{"compound": "melt-quenched amorphous InGaZnO4 (quench rate 3 K/ps)", "system": "Zn atom (bonded to 4 O at 1.89 to 2.06 Å) (the higher in coupling of 2 such), quenched structure 4, no defects", "method": "r2SCAN", "remark": "such values missed their lab check; a learned potential made the glass", "⁶⁷Zn quadrupole coupling constant (C_Q) [MHz]": -21.3, "η_Q": 0.55}